CaPt3Al2 (P6/mmm) by PBEsol → E_f -1.0 eV per atom
Hf2RhV3 (R-3m, rhombohedral) by OFR2 → calculated energy band gap 0.0 eV